We ran PBEsol ΔSCF on r2SCAN+rVV10 geometries on a surface F atom (bonded to Si, and to Ta of the adsorbate; level with the adsorbate-free surface's top heavy atom) beside intact adsorbed TaCl5 on β-Si3N4(0001) with 6.0 F and 6.0 NH per nm² (coverage 0.67 per nm²) (remark: its lab check passed, but had no case like this) and found that its F 1s binding energy (referenced to the vacuum level of the adsorbate-free surface, calibrated to one measured line) is 692.33 eV.

We ran r2SCAN ΔSCF on r2SCAN+rVV10 geometries on an F atom (bonded to W, and to Hf of the surface; F-W 2.15 Å, F-surface Hf 2.13 Å) of intact adsorbed WF6 on pristine (001) facet of m-HfO$_{2}$ (coverage 0.95 per nm²) (remark: its lab check passed, but had no case like this; the surface is metastable, as it has a lower form; at best metastable, as a reacted form is lower; a bond of the surface opens) and found that its F 1s binding energy (referenced to the vacuum level of the adsorbate-free surface, calibrated to one measured line) is 691.23 eV.

We ran PBEsol ΔSCF on r2SCAN+rVV10 geometries on an F atom (in F6Mo; bonded to Mo, and to Si of the surface) of reacted MoF6 (split into F5Mo (on Ge) and F (on Si)) on Si$_{0.5}$Ge$_{0.5}$(100) with every Si–Ge dimer saturated by OH (on Si) and H (on Ge), adjacent dimers in a row oppositely oriented (coverage 0.82 per nm²) (remark: its lab check passed, but had no case like this; one random arrangement of the alloy; other products may be lower) and found that its F 1s binding energy (referenced to the vacuum level of the adsorbate-free surface, calibrated to one measured line) is 690.40 eV.

We ran HSE06 ΔSCF on r2SCAN+rVV10 geometries on an F atom (bonded to Ga of the surface) of reacted SF6 (split into F3S (with no bond to the surface), F (on In), F (on As) and F (on Ga)) on bare In$_{0.5}$Ga$_{0.5}$As(110) surface (coverage 0.69 per nm²) (remark: its lab check passed, but had no case like this; the alloy is an ordered stand-in; other products may be lower) and found that its F 1s binding energy (referenced to the vacuum level of the adsorbate-free surface, calibrated to one measured line) is 688.88 eV.

We ran r2SCAN ΔSCF on r2SCAN+rVV10 geometries on an F atom (bonded to 2 Pd of the surface) of reacted ClF3 (split into Cl (on Pd) and 3 × F (on Pd)) on clean Pd(111) surface (coverage 0.95 per nm²) (remark: its lab check passed, but had no case like this; other products may be lower) and found that its binding energy of the F 1s photoemission line (zero at the Fermi level, calibrated using one measured line) is 681.87 eV.

We ran PBEsol ΔSCF on HSE06 geometries on an added F atom (bonded to 2 Si at 1.69 to 1.84 Å with an angle of 167°; 1.0 Å into the amorphous SiO2 from the interface at the Si face (0001) of 4H-SiC) at an O vacancy with added F (charge +1; 0.9 Å into the amorphous SiO2 from the interface at the Si face (0001) of 4H-SiC) in a stack of SiO$_{2}$ on the basal planes of 4H-SiC (remark: atoms' shifts narrowly missed their lab check; one small model of the interface) and found that its F 1s XPS peak position in binding energy (4H-SiC VBM at zero, calibrated to one measured peak) is 687.92 eV.

When an F atom (in F2Si; bonded to Si; one of 2 alike) of reacted SiF2 (turned into F2HOSi (with OH from the slab, on Si)) on Si(100)-(2×1), with one OH and one H on each dimer, and every OH on the same side of the row (coverage 0.85 per nm²) is calculated with r2SCAN ΔSCF on r2SCAN+rVV10 geometries (remark: its lab check passed, but had no case like this; the surface is metastable, as it has a lower form; other products may be lower), the F 1s binding energy (referenced to the vacuum level of the adsorbate-free surface, calibrated to one measured line) is 690.75 eV.

We ran r2SCAN ΔSCF on r2SCAN+rVV10 geometries on an F atom (in a molecule with no bond to the surface; bonded to Cl; accepting an H bond from O; one of 2 alike) of intact adsorbed ClF3 on amorphous InGaZnO$_{4}$ with a surface OH density of 6.9 nm⁻² (coverage 0.86 per nm²) (remark: its lab check passed, but had no case like this; one small patch, and a learned potential made the glass; the surface is metastable, as it has a lower form; at best metastable, as a reacted form is lower; less sure, as electrons probably drifted into a level that the hole pulls down; a charge-transfer final state, so the main line may lie higher) and found that its F 1s binding energy (referenced to the vacuum level of the adsorbate-free surface, calibrated to one measured line) is 690.51 eV.